First-principles data

Calculations on palladinite (PdO) with HSE yield a computed least direct gap of 0.97 eV and a density of 8.21 g/cm³. In the lab, PdO (P42/mmc) shows a band gap of 1.0 eV and a density of 8.3 g/cm³ (tetragonal, 298 K).
With r²SCAN, we obtain for rhombohedral AgInSe₂ in R3̄m a net magnetic moment of 0.00 μB/atom.
Calculations on Ca2Gd2O5 in C2/m with r²SCAN yield a formation energy of -3.44 eV/atom.
Calculations on tetragonal Fe₄Al₄Si in P4/m with r²SCAN yield a net magnetic moment of 0.00 μB/atom.
With r²SCAN, we obtain for monoclinic Ga₃ZrO₆ in C2/m a volume of 13.9 Å³/atom.
With r²SCAN, we obtain for hexagonal Pt₃Zn₅Sn₂ in P6̄m2 a net magnetic moment of 0.00 μB/atom.
Calculations on tetragonal Fe₂Ti₃N₃ in I4/mmm with r²SCAN (remark: the magnetic order is undecided) yield a largest atomic moment of 2.61 μB, a magnetisation of 0.00 T, a size of the spin polarisation at Fermi level of 0.00 % and a lead of parallel spins over the best other order of -4 meV per magnetic atom.
With PBEsol+DMFT at 600 K with a fixed double counting, we obtain for La2CoN2 in I4/mmm (double counting: fixed, bands: pbesol, kelvin: 600) a magnetic ions' share of the states at the poorer edge of the gap by DMFT, taken as 0 if there is no gap or a wide band sets it of 0.00 %.
With r²SCAN, we obtain for Mo3BN5 in P1 a volume of 11.4 Å³/atom.
Calculations on tetragonal Sc₂Ir₅AlB₂ in P4/mbm with the RPA on formation and cohesion (on r2SCAN's orbitals) yield a formation energy by the RPA of -0.96 eV per atom and a cohesive energy by the RPA of 6.81 eV per atom.
With r2SCAN+U, we obtain for tetragonal MnNbO₄ in I4₁md a bulk modulus of 185 GPa.
With r²SCAN, we obtain for the orthorhombic Y₂CrNiSi₄ (101) surface in Pmmn a surface energy of 1.63 J/m2.
With HSE, we obtain for orthorhombic Ba₃YInSb₄ in Pnnm a net magnetic moment of 0.00 μB/atom.
With r2SCAN+rVV10, we obtain for VPdCuP2 in Pmm2 (remark: the magnetic order is undecided) a largest atomic moment of 0.71 μB, a magnetisation of 0.00 T, a size of the spin polarisation at Fermi level of 0.00 % and a lead of parallel spins over the best other order of -3 meV per magnetic atom.
With r²SCAN, we obtain for triclinic Zn₂V₂O₇ in P1̄ a computed band gap of 2.89 eV.
With r²SCAN, we obtain for monoclinic Sc₁₀Ti₁₃N₂₇ in C2/m a formation energy of -1.82 eV/atom.
Calculations on rhombohedral CPN₃ in R32 with r2SCAN+rVV10 yield a density of 2.81 g/cm³, an energy above competing phases of 259 meV/atom and a cohesive energy of 5.13 eV/atom.
With r²SCAN, we obtain for rhombohedral BaVO₃ in R3̄m a net magnetic moment of 0.20 μB/atom.
With PBEsol+DMFT at 600 K with a fixed double counting, we obtain for orthorhombic SrLa₃Ni₂N₄ in Amm2 (double counting: fixed, bands: pbesol, kelvin: 600) a magnetic ions' share of the states at the poorer edge of the gap by DMFT, taken as 0 if there is no gap or a wide band sets it of 0.00 %.
Calculations on tetragonal MnFeAl₃Si in P4₂/mnm (non-spin-polarized) with r²SCAN yield a volume of 12.2 Å³/atom.
Calculations on Cu3ZrO4 in P1 with r²SCAN yield a formation energy of -1.72 eV/atom.
With r2SCAN+rVV10, we obtain for Na3LaBi2Se6 in C2/m a density of 5.65 g/cm³, an energy above competing phases of 0 meV/atom and a cohesive energy of 3.65 eV/atom.
Calculations on Ti8VMo3Al4 in Pmm2 with r²SCAN yield a bulk modulus of 142 GPa.
Calculations on AgTiNbO5 in Cm with r²SCAN yield a formation energy of -2.52 eV/atom.
With r²SCAN, we obtain for K4CdSbP in R3m a density of 2.47 g/cm³, an energy above competing phases of 21 meV/atom and a cohesive energy of 2.00 eV/atom.
Calculations on monoclinic FeRhO₂(SO₄) in P2/c with r2SCAN+U+rVV10 yield a largest atomic moment of 3.96 μB, a magnetisation of 0.00 T, a size of the spin polarisation at Fermi level of 0.00 % and a lead of parallel spins over the best other order of -132 meV per magnetic atom.
With r²SCAN, we obtain for triclinic Ag₂IrWO₆ in P1̄ (remark: the magnetic order is undecided) a net magnetic moment of 0.01 μB/atom.
With r²SCAN, we obtain for triclinic Zr₂IrSn in P1̄ a volume of 20.6 Å³/atom.
Calculations on Y2Sc3Ni3 in P21/c with r²SCAN yield a volume of 20.3 Å³/atom.
With r²SCAN, we obtain for hexagonal CsAg₃F₉ in P6/mmm a net magnetic moment of 0.00 μB/atom.
Calculations on Mn2Au3Si in Cmcm with r²SCAN yield a formation energy of -0.20 eV/atom.
With r²SCAN, we obtain for the tetragonal Fe₄Co₃Ni (201) surface in P4/mmm a work function of 4.87 eV.